LAK ΔSCF on r2SCAN geometries gives a Ti atom (bonded to 4 N at 1.93 to 2.19 Å and 1 C at 2.08 Å; bonded to the added C; 0.3 Å into the electrode from the electrode's outer plane) at C on O's site (1.0 Å outside the electrode's outer plane) in a stack of metal-insulator-metal stack of monoclinic (010) HfO$_{2}$ with (001) TiN electrodes and an additional oxygen dose of 7.5 × 10¹⁴ atoms/cm² (remark: atoms' shifts narrowly missed their lab check; one small model of the interface; includes a wider rearrangement of the stack; atoms move off their sites) a ΔE$_{B}$(Ti 2p) relative to the same atom in the defect-free system of -0.45 eV.